DFT results

Crystal  Symmetry  System  Method  Remark  Surface energy [J/m²]
Hg3Cd8TcTe8Se4(0 0 1) surface  Cm  -  r2SCAN+rVV10  -  0.4
IrPtCu2Be4(1 1 0) surface  I4/mmm  -  r²SCAN  -  2.0
Rh3In5SiTe(1 1 1) surface  Fmm2  -  PBEsol  -  1.0
InGa3Te4  R3m  (01-15) surface  r2SCAN+rVV10  may be polar  0.4
Ni16Pt15AuGe7Si24B(0 1 1) surface  P1  treated as non-magnetic  r²SCAN  perhaps lowered by a distortion  1.4
Ti5W4Al2B4C5(0001) surface  P6_3/mmc  -  PBEsol  -  2.5
orthorhombic distrontium germanide(1 0 2) surface  -  -  r²SCAN  -  0.7
CoCuBeSi(1 1 1) surface  F-43m  -  r²SCAN  -  1.4
NbNi5Cu2Te2  I4/mmm  (001) surface  r²SCAN  -  0.4
CaAu2Ge2  I4/mmm  (101) surface  r²SCAN  -  0.7
La2SnO5(0 1 0) surface  Pnma  -  r²SCAN  -  1.0
Ba2SrAs2(0 1 0) surface  P2_1/c  -  r²SCAN  -  0.5
NaLiS(1 0 1) surface  Pnma  -  r²SCAN  -  0.5
BaCu4Si  P-6m2  (20-21) surface  r²SCAN  -  0.8
Li13InNb14O28  R3  (0001) surface  r²SCAN  may be polar  1.1
Ba3Pt7Au8(11-21) surface  P-62m  -  r²SCAN  -  1.2
Ga5Al3GeO14(2 0 -1) surface  Cm  -  r²SCAN  -  1.2
MgPtIn  F-43m  (331) surface  r²SCAN  -  1.0
Dy3Ni3Cu(0 1 0) surface  Cmcm  treated as non-magnetic  r²SCAN  -  1.4
MgV10Cu7(0 0 1) surface  Amm2  -  r²SCAN  -  1.4
Y2C2Te(0 2 1) surface  Pnma  -  r2SCAN+rVV10  -  1.2
CdThSe3(0 0 1) surface  Cmcm  -  r2SCAN+rVV10  -  0.7
BaCu7HgIn7O16  C2/m  (130) surface  r²SCAN  -  0.7
Nd3CuSiS7(11-21) surface  P6_3  -  r²SCAN  -  0.8